First-principles data

We ran r2SCAN meta-GGA on monoclinic CdHg2ZnS4 in Cm, #8 and found that its volume per atom is 24.1 Å^3/atom. We ran r2SCAN meta-GGA on cubic Mg2PtAg in Fm-3m, #225 and found that its volume per atom is 16.6 Å^3/atom. When LaTi2Ga2 in I4/mmm is calculated with HSE06 hybrid DFT (remark: doubtful), the volume per atom is 21.5 Å^3/atom. We ran DFT-LDA on tetragonal HfRu2B2 in I4/mmm, #139 (8 GPa) and found that its volume per atom is 11.3 Å^3/atom.